First-principles data

Calculations on N at a vacancy of Cu near Cu on Al's site in monoclinic AlCu [C2/m, no. 12] (single substitution at one Al site, Wyckoff 2d, lattice angle β = 125°) with RPBE (remark: not checked against measurements; a lower pair with a displaced host atom isn't counted; probably only metastable against splitting into two defects) yield a formation energy relative to that of N's most stable site (extreme Cu-rich limit, where a native defect costs no energy) of 0.60 eV, a formation energy relative to that of N's most stable site (extreme Al-rich limit, where a native defect costs no energy) of 1.40 eV and a formation energy relative to that of N's most stable site (chemical potentials midway between their two extremes) of 1.00 eV.
Calculations on W replacing Ni at the coincidence interface between NiAl(110) and Ru(0001) (A = 0.93 nm² per solute, coincidence lattice of 8:15 surface meshes, azimuthal rotation 30°, Ru strained by -0.2% and -2.2%) with PBEsol (remark: the same calculation in r2SCAN missed its lab check; an idealized interface, with no sites tried inside the Ru; the conductor would break within itself first) yield a Rice-Wang change in the work of separation per solute atom (negative if embrittling) (solute on the NiAl fracture surface) of 0.89 eV.